Task: estimate the Boltzmann equation in r2SCAN+U, with Nd's mass set to 40 result for huntite-type neodymium iron borate (temperature: 300, mass of: Nd, mass: 40.0).
Answer: mean relative phonon linewidth at 300 K (BTE, r2SCAN+U, one element's mass changed) 2.19 %, κ$_C$/(κ$_P$ + κ$_C$) at T = 300 K (phonon BTE, r2SCAN+U, mass substitution on one element) 15.45 %, ratio of four-phonon to total scattering for heat-transporting modes at T = 300 K in an r2SCAN+U BTE calculation with the mass of one atomic species altered 18.8 % and phonon MFP at 50% κ$_L$ accumulation at 300 K from the r2SCAN+U BTE with the atomic mass of one element modified 8.3 nm

Q: What does Boltzmann equation in r2SCAN+U, with Nd's mass set to 87.6 give for quadruple perovskite Fe$_{4}$Cu$_{3}$NdO$_{12}$ (temperature: 300, grain: 20, mass of: Nd, mass: 87.6)?
A: The mean relative phonon linewidth at 300 K (BTE, r2SCAN+U, one element's mass changed) is 1.40 % and the ratio of four-phonon to total scattering for heat-transporting modes at T = 300 K in an r2SCAN+U BTE calculation with the mass of one atomic species altered is 4.4 %.

Q: What does Boltzmann equation in r2SCAN+U, with Li's mass set to 1 give for LiNiSbO₄ (Imma, No. 74) (temperature: 300, grain: 20, mass of: Li, mass: 1.0)?
A: The mean relative phonon linewidth at 300 K (BTE, r2SCAN+U, one element's mass changed) is 0.94 %, the κ$_C$/(κ$_P$ + κ$_C$) at T = 300 K (phonon BTE, r2SCAN+U, mass substitution on one element) is 1.12 %, the ratio of four-phonon to total scattering for heat-transporting modes at T = 300 K in an r2SCAN+U BTE calculation with the mass of one atomic species altered is 2.5 % and the phonon MFP at 50% κ$_L$ accumulation at 300 K from the r2SCAN+U BTE with the atomic mass of one element modified is 103.5 nm.

Q: What does Boltzmann equation in r2SCAN+U, with V's mass set to 24.3 give for monoclinic Mg$_4$VO$_5$ (C2/m, #12) (temperature: 300, mass of: V, mass: 24.3)?
A: The mean relative phonon linewidth at 300 K (BTE, r2SCAN+U, one element's mass changed) is 0.61 %, the κ$_C$/(κ$_P$ + κ$_C$) at T = 300 K (phonon BTE, r2SCAN+U, mass substitution on one element) is 2.12 %, the ratio of four-phonon to total scattering for heat-transporting modes at T = 300 K in an r2SCAN+U BTE calculation with the mass of one atomic species altered is 8.6 % and the phonon MFP at 50% κ$_L$ accumulation at 300 K from the r2SCAN+U BTE with the atomic mass of one element modified is 39.0 nm.

Q: What does Boltzmann equation in r2SCAN+U, with Cl's mass set to 1 give for cubic GdCu$_6$O$_8$Cl (Fm$\bar{3}$m, #225) (temperature: 300, mass of: Cl, mass: 1.0)?
A: The mean relative phonon linewidth at 300 K (BTE, r2SCAN+U, one element's mass changed) is 1.99 %, the ratio of four-phonon to total scattering for heat-transporting modes at T = 300 K in an r2SCAN+U BTE calculation with the mass of one atomic species altered is 7.4 % and the phonon MFP at 50% κ$_L$ accumulation at 300 K from the r2SCAN+U BTE with the atomic mass of one element modified is 50.4 nm.

Task: estimate the Boltzmann equation in r2SCAN+U, with Cd's mass set to 65.4 result for triclinic CuCd$_2$(PO$_4$)$_2$ (P$\bar{1}$, #2) (temperature: 300, grain: 50, mass of: Cd, mass: 65.4).
Answer: mean relative phonon linewidth at 300 K (BTE, r2SCAN+U, one element's mass changed) 2.40 %, κ$_C$/(κ$_P$ + κ$_C$) at T = 300 K (phonon BTE, r2SCAN+U, mass substitution on one element) 6.00 %, ratio of four-phonon to total scattering for heat-transporting modes at T = 300 K in an r2SCAN+U BTE calculation with the mass of one atomic species altered 15.0 % and phonon MFP at 50% κ$_L$ accumulation at 300 K from the r2SCAN+U BTE with the atomic mass of one element modified 30.0 nm

Q: What does Boltzmann equation in r2SCAN+U, with Mn's mass set to 112.4 give for orthorhombic CdMnSnO$_4$ (Imma, #74) (temperature: 300, mass of: Mn, mass: 112.4)?
A: The mean relative phonon linewidth at 300 K (BTE, r2SCAN+U, one element's mass changed) is 2.10 %, the κ$_C$/(κ$_P$ + κ$_C$) at T = 300 K (phonon BTE, r2SCAN+U, mass substitution on one element) is 3.00 %, the ratio of four-phonon to total scattering for heat-transporting modes at T = 300 K in an r2SCAN+U BTE calculation with the mass of one atomic species altered is 6.0 % and the phonon MFP at 50% κ$_L$ accumulation at 300 K from the r2SCAN+U BTE with the atomic mass of one element modified is 82.3 nm.

Task: estimate the Boltzmann equation in r2SCAN+U, with Dy's mass set to 40 result for orthorhombic DyCrO$_3$ (dysprosium orthochromite) (Pnma, #62) (temperature: 300, grain: 50, mass of: Dy, mass: 40.0).
Answer: mean relative phonon linewidth at 300 K (BTE, r2SCAN+U, one element's mass changed) 1.04 %, κ$_C$/(κ$_P$ + κ$_C$) at T = 300 K (phonon BTE, r2SCAN+U, mass substitution on one element) 4.08 %, ratio of four-phonon to total scattering for heat-transporting modes at T = 300 K in an r2SCAN+U BTE calculation with the mass of one atomic species altered 7.5 % and phonon MFP at 50% κ$_L$ accumulation at 300 K from the r2SCAN+U BTE with the atomic mass of one element modified 39.5 nm

Task: estimate the Boltzmann equation in r2SCAN+U, with Mn's mass set to 75 result for Mn2FeCr3O8 (R-3m) (temperature: 300, mass of: Mn, mass: 75.0).
Answer: mean relative phonon linewidth at 300 K (BTE, r2SCAN+U, one element's mass changed) 0.81 %, κ$_C$/(κ$_P$ + κ$_C$) at T = 300 K (phonon BTE, r2SCAN+U, mass substitution on one element) 1.29 %, ratio of four-phonon to total scattering for heat-transporting modes at T = 300 K in an r2SCAN+U BTE calculation with the mass of one atomic species altered 4.7 % and phonon MFP at 50% κ$_L$ accumulation at 300 K from the r2SCAN+U BTE with the atomic mass of one element modified 146.8 nm

Task: estimate the Boltzmann equation in r2SCAN+U, with Mg's mass set to 200 result for orthorhombic MgCo$_2$Mn$_2$O$_8$ (Imm2, #44) (temperature: 300, mass of: Mg, mass: 200.0).
Answer: mean relative phonon linewidth at 300 K (BTE, r2SCAN+U, one element's mass changed) 0.44 %, κ$_C$/(κ$_P$ + κ$_C$) at T = 300 K (phonon BTE, r2SCAN+U, mass substitution on one element) 0.75 %, ratio of four-phonon to total scattering for heat-transporting modes at T = 300 K in an r2SCAN+U BTE calculation with the mass of one atomic species altered 1.8 % and phonon MFP at 50% κ$_L$ accumulation at 300 K from the r2SCAN+U BTE with the atomic mass of one element modified 95.8 nm

Q: What does Boltzmann equation in r2SCAN+U, with O's mass set to 4 give for monoclinic CoP$_2$O$_6$ (cobalt(II) metaphosphate) (C2/c, #15) (temperature: 300, mass of: O, mass: 4.0)?
A: The mean relative phonon linewidth at 300 K (BTE, r2SCAN+U, one element's mass changed) is 6.14 %, the κ$_C$/(κ$_P$ + κ$_C$) at T = 300 K (phonon BTE, r2SCAN+U, mass substitution on one element) is 25.45 %, the ratio of four-phonon to total scattering for heat-transporting modes at T = 300 K in an r2SCAN+U BTE calculation with the mass of one atomic species altered is 43.3 % and the phonon MFP at 50% κ$_L$ accumulation at 300 K from the r2SCAN+U BTE with the atomic mass of one element modified is 13.5 nm.

Q: What does Boltzmann equation in r2SCAN+U, with Cr's mass set to 69.7 give for delafossite copper(I) chromite (temperature: 300, grain: 20, mass of: Cr, mass: 69.7)?
A: The mean relative phonon linewidth at 300 K (BTE, r2SCAN+U, one element's mass changed) is 0.95 %, the κ$_C$/(κ$_P$ + κ$_C$) at T = 300 K (phonon BTE, r2SCAN+U, mass substitution on one element) is 0.20 %, the ratio of four-phonon to total scattering for heat-transporting modes at T = 300 K in an r2SCAN+U BTE calculation with the mass of one atomic species altered is 18.9 % and the phonon MFP at 50% κ$_L$ accumulation at 300 K from the r2SCAN+U BTE with the atomic mass of one element modified is 180.0 nm.

Q: What does Boltzmann equation in r2SCAN+U, with Ni's mass set to 12 give for orthorhombic BaHo$_2$NiO$_5$ (Immm, #71) (temperature: 300, mass of: Ni, mass: 12.0)?
A: The mean relative phonon linewidth at 300 K (BTE, r2SCAN+U, one element's mass changed) is 4.41 %, the κ$_C$/(κ$_P$ + κ$_C$) at T = 300 K (phonon BTE, r2SCAN+U, mass substitution on one element) is 10.22 %, the ratio of four-phonon to total scattering for heat-transporting modes at T = 300 K in an r2SCAN+U BTE calculation with the mass of one atomic species altered is 10.6 % and the phonon MFP at 50% κ$_L$ accumulation at 300 K from the r2SCAN+U BTE with the atomic mass of one element modified is 8.2 nm.

Task: estimate the Boltzmann equation in r2SCAN+U, with Ag's mass set to 23 result for triclinic AgFeV$_2$O$_7$ (P$\bar{1}$, #2) (temperature: 300, mass of: Ag, mass: 23.0).
Answer: mean relative phonon linewidth at 300 K (BTE, r2SCAN+U, one element's mass changed) 4.43 %, κ$_C$/(κ$_P$ + κ$_C$) at T = 300 K (phonon BTE, r2SCAN+U, mass substitution on one element) 31.77 %, ratio of four-phonon to total scattering for heat-transporting modes at T = 300 K in an r2SCAN+U BTE calculation with the mass of one atomic species altered 26.1 % and phonon MFP at 50% κ$_L$ accumulation at 300 K from the r2SCAN+U BTE with the atomic mass of one element modified 7.3 nm

Task: estimate the Boltzmann equation in r2SCAN+U, with Li's mass set to 1.5 result for monoclinic Li$_4$Mn$_3$O$_8$ (C2/m, #12) (temperature: 300, mass of: Li, mass: 1.5).
Answer: mean relative phonon linewidth at 300 K (BTE, r2SCAN+U, one element's mass changed) 2.76 %, κ$_C$/(κ$_P$ + κ$_C$) at T = 300 K (phonon BTE, r2SCAN+U, mass substitution on one element) 5.19 %, ratio of four-phonon to total scattering for heat-transporting modes at T = 300 K in an r2SCAN+U BTE calculation with the mass of one atomic species altered 10.9 % and phonon MFP at 50% κ$_L$ accumulation at 300 K from the r2SCAN+U BTE with the atomic mass of one element modified 28.4 nm

Q: What does Boltzmann equation in r2SCAN+U, with Ni's mass set to 26 give for monoclinic NiTi$_2$O$_2$(PO$_4$)$_2$ (P2$_1$/c, #14) (temperature: 300, grain: 20, mass of: Ni, mass: 26.0)?
A: The mean relative phonon linewidth at 300 K (BTE, r2SCAN+U, one element's mass changed) is 1.53 %, the κ$_C$/(κ$_P$ + κ$_C$) at T = 300 K (phonon BTE, r2SCAN+U, mass substitution on one element) is 9.80 %, the ratio of four-phonon to total scattering for heat-transporting modes at T = 300 K in an r2SCAN+U BTE calculation with the mass of one atomic species altered is 10.3 % and the phonon MFP at 50% κ$_L$ accumulation at 300 K from the r2SCAN+U BTE with the atomic mass of one element modified is 37.7 nm.